{"compound": "titanium tantalum nitride TiTaN2", "space_group": "#141", "system": "interstitial O, P_H2O = P_H2 = 1 bar, solid solution only, compounds not considered", "method": "r2SCAN+rVV10 on rescaled r2SCAN geometries", "remark": "not checked against measurements; the real crystal is probably full of vacancies, unlike this ideal one", "log₁₀ ceq (dissolved O atoms per host atom, T = 100 °C)": -43.3, "log₁₀ ceq (dissolved O atoms per host atom, T = 400 °C)": -25.1, "log₁₀ ceq (dissolved O atoms per host atom, T = 800 °C)": -16.6}